First-principles data

r2SCAN + Landauer transport gives Si at the Σ9 (221)[1-10] symmetric tilt grain boundary in bcc Mo (substituting for Mo, 1.12 solute atoms per nm²) (remark: this method missed its lab check on pure metals' clean boundaries; may not be converged) a solute-induced increase in specific grain boundary resistance of -0.051 fΩ m², an ASR (area-specific resistance) of 0.842 fΩ m², a mean electron reflection probability of 50.2 % and a Landauer–Büttiker conductance per unit area of 0.5960 ×10¹⁵ S/m².